Calculated properties

| crystal | space group | functional | d$_{NN}$(Hf–S) [Å] | d$_{NN}$(Sr–S) [Å] |
|---|---|---|---|---|
| SrHfS3 | C2/m | r²SCAN+rVV10 | 2.44 | 2.96 |